With DFT (PBEsol), we obtain for wurtzite MgSe (10-10) (7.3 Å thick film) a mean nearest-neighbour (NN) spacing of 2.497 Å, a slab thickness between the outermost nuclei of 5.370 Å and a min. internuclear distance of 2.460 Å.
With DFT (PBEsol), we obtain for Co<sub>6</sub>Fe (11-20) (R-3m) (3.7 Å thick film) a mean nearest-neighbour (NN) spacing of 2.304 Å, a slab thickness between the outermost nuclei of 2.391 Å and a min. internuclear distance of 2.226 Å.
With DFT (PBEsol), we obtain for NZr<sub>2</sub> (100) (P4<sub>2</sub>/mnm) (5.4 Å thick film) a mean nearest-neighbour (NN) spacing of 2.184 Å, a slab thickness between the outermost nuclei of 4.106 Å and a min. internuclear distance of 2.123 Å.
Calculations on O<sub>5</sub>Ta<sub>2</sub> (010) (Pmmn) (6.6 Å thick film) with DFT (PBE) yield a mean nearest-neighbour (NN) spacing of 1.939 Å, a slab thickness between the outermost nuclei of 4.562 Å and a min. internuclear distance of 1.892 Å.
With PBE+D3(BJ), we obtain for a two-dimensional (2D) nanosheet of Br<sub>6</sub>GeZn (R3) (layer count 2) a mean nearest-neighbour (NN) spacing of 2.525 Å, a thickness excluding van der Waals radii of 9.134 Å and an average spacing between neighboring layers of 6.187 Å.
Calculations on Co<sub>4</sub>Fe (110) (I4/mmm) (7.1 Å thick film) with DFT (PBE) yield a mean nearest-neighbour (NN) spacing of 2.440 Å, a slab thickness between the outermost nuclei of 5.335 Å and a min. internuclear distance of 2.418 Å.
With DFT-LDA, we obtain for NaNbO<sub>3</sub> (11-20) (R3c) (5.4 Å thick film) a mean nearest-neighbour (NN) spacing of 1.951 Å, a slab thickness between the outermost nuclei of 4.121 Å and a min. internuclear distance of 1.776 Å.
Calculations on AuCd<sub>3</sub> (111) (Pm-3m) (4.9 Å thick film) with DFT (PBEsol) yield a mean nearest-neighbour (NN) spacing of 2.973 Å, a slab thickness between the outermost nuclei of 2.581 Å and a min. internuclear distance of 2.973 Å.
Calculations on As<sub>2</sub>Ga<sub>3</sub>N (11-20) (P3m1) (7.4 Å thick film) with DFT-LDA yield a mean nearest-neighbour (NN) spacing of 2.150 Å, a slab thickness between the outermost nuclei of 6.562 Å and a min. internuclear distance of 1.859 Å.
Calculations on IrRu (11-20) (P-6m2) (9.5 Å thick film) with DFT (PBEsol) yield a mean nearest-neighbour (NN) spacing of 2.584 Å, a slab thickness between the outermost nuclei of 7.872 Å and a min. internuclear distance of 2.560 Å.
Calculations on a two-dimensional (2D) nanosheet of MoSe<sub>3</sub>TeW (Pmn2<sub>1</sub>) (layer count 2) with PBE+D3(BJ) yield a mean nearest-neighbour (NN) spacing of 2.564 Å, a thickness excluding van der Waals radii of 10.13 Å and an average spacing between neighboring layers of 6.560 Å.
With DFT (PBEsol), we obtain for NaCl-type CdSe (001) (11.3 Å thick film) a mean nearest-neighbour (NN) spacing of 2.741 Å, a slab thickness between the outermost nuclei of 8.650 Å and a min. internuclear distance of 2.714 Å.
With DFT (PBE), we obtain for a sheet of In2Sb2TeSe5 a mean nearest-neighbour (NN) spacing of 2.786 Å, a thickness excluding van der Waals radii of 6.929 Å, a unit cell dimension a of 4.065 Å, a unit cell dimension b of 7.061 Å, a mean bond length at the Te site for 3-fold coordination of 3.055 Å and a mean bond length at the Se site for 3-fold coordination of 2.797 Å.
With PBE+D3(BJ), we obtain for a two-dimensional (2D) nanosheet of Hf<sub>2</sub>S<sub>6</sub>Zr (C2/m) (thickness 1 layer) a mean nearest-neighbour (NN) spacing of 2.546 Å, a thickness excluding van der Waals radii of 2.918 Å, a unit cell dimension a of 3.629 Å and a unit cell dimension b of 18.85 Å.
Calculations on AlN (110) (F-43m) (10.8 Å thick film) with DFT (PBEsol) yield a mean nearest-neighbour (NN) spacing of 1.855 Å, a slab thickness between the outermost nuclei of 9.270 Å and a min. internuclear distance of 1.787 Å.
Calculations on Ir<sub>3</sub>Rh (100) (I4/mmm) (7.6 Å thick film) with DFT (PBEsol) yield a mean nearest-neighbour (NN) spacing of 2.628 Å, a slab thickness between the outermost nuclei of 5.655 Å and a min. internuclear distance of 2.625 Å.
Calculations on PY (001) (Fm-3m) (16.8 Å thick film) with DFT (PBEsol) yield a mean nearest-neighbour (NN) spacing of 2.772 Å, a slab thickness between the outermost nuclei of 14.10 Å and a min. internuclear distance of 2.719 Å.
With r2SCAN meta-GGA, we obtain for gamma-CuI (110) (10.6 Å thick film) a mean nearest-neighbour (NN) spacing of 2.553 Å, a slab thickness between the outermost nuclei of 8.817 Å and a min. internuclear distance of 2.524 Å.
With PBE+D3(BJ), we obtain for a sheet of NbBiCl (P3m1) (2 layers) a mean nearest-neighbour (NN) spacing of 2.700 Å, a thickness excluding van der Waals radii of 11.65 Å and an average spacing between neighboring layers of 7.538 Å.
With DFT-LDA, we obtain for the (10-10) surface of Hf2CN (P-3m1) (8.2 Å film) a mean nearest-neighbour (NN) spacing of 2.199 Å, a slab thickness between the outermost nuclei of 6.837 Å and a min. internuclear distance of 2.154 Å.
With DFT (PBEsol), we obtain for a (001) film of PbSe (about 9 Å thick, with Sn for the outermost Pb) a mean nearest-neighbour (NN) spacing of 2.911 Å, a thickness excluding van der Waals radii of 5.929 Å and a first-neighbor distance from a substitutional site to the film's host atoms of 2.858 Å.
Calculations on the (001) surface of W4GaS8 (F-43m) (14.7 Å film) with DFT (PBE) yield a mean nearest-neighbour (NN) spacing of 2.338 Å, a slab thickness between the outermost nuclei of 12.58 Å and a min. internuclear distance of 2.293 Å.
With DFT (PBE), we obtain for the (11-20) surface of Y2ScAlN4 (R3m) (6.6 Å film) a mean nearest-neighbour (NN) spacing of 2.062 Å, a slab thickness between the outermost nuclei of 5.269 Å and a min. internuclear distance of 1.854 Å.
Calculations on Li<sub>2</sub>MnO<sub>2</sub> (0001) (P-3m1) (5.2 Å thick film) with DFT (PBEsol) yield a mean nearest-neighbour (NN) spacing of 1.992 Å, a slab thickness between the outermost nuclei of 3.805 Å and a min. internuclear distance of 1.931 Å.